Simulation summary

r2SCAN+U+rVV10 run on YMnCl6 (C2) finished: formation energy = -1.90 eV/atom
r2SCAN+rVV10 run on C9H13CuN4S4 (P-1) finished: formation energy = 0.00 eV/atom
r2SCAN+U run on Hg3Ni3PdO8 (C2/m) finished: formation energy = -0.76 eV/atom
r2SCAN run on Zr4Zn3In (P4/mmm) finished: formation energy = -0.32 eV/atom
r2SCAN run on WTeO6 (R-3) finished: formation energy = -1.60 eV/atom
r2SCAN run on GdCdTiSbO7 (Imma) finished: formation energy = -2.60 eV/atom
r2SCAN run on Sc2HfAg (P4/mmm) finished: formation energy = -0.10 eV/atom
r2SCAN run on WCoRu (Ima2) finished: formation energy = 0.10 eV/atom
r2SCAN run on MgPa2S5 (Pbam) finished: formation energy = -1.81 eV/atom
r2SCAN+rVV10 run on C22H14 (P21) finished: formation energy = 0.01 eV/atom
r2SCAN run on MgTaRu2 (P4/mmm) finished: formation energy = -0.40 eV/atom
r2SCAN run on SrAuZn2Sn (Imm2) finished: formation energy = -0.47 eV/atom